Task: estimate the DFT-HSE06 result for the (1 1 0) facet of CrRh2Te4 (C2/m) (11.3 Å thin film).
Answer: D(E) averaged from about 0.2 eV below to about 0.2 eV above E_F 0.215 states/eV per atom, spin polarization near E_F 75.60 % and maximum local spin moment 3.649 μB

Q: What does DFT-r2SCAN give for the (001) surface of Ti6CO2 (Pnnm) (4.4 Å film)?
A: The D(E) averaged from about 0.2 eV below to about 0.2 eV above E_F is 0.765 states/eV per atom.

Task: estimate the DFT (LDA) result for the (10-11) surface of NiCu (R-3m) (4.3 Å film).
Answer: D(E) averaged from about 0.2 eV below to about 0.2 eV above E_F 1.352 states/eV per atom, spin polarization near E_F -71.73 % and maximum local spin moment 0.560 μB

Task: estimate the DFT-HSE06 result for ZrTiAg (I4mm).
Answer: D(E) averaged from about 0.2 eV below to about 0.2 eV above E_F 0.371 states/eV per atom and mean Fermi speed 4.889 10⁵ m/s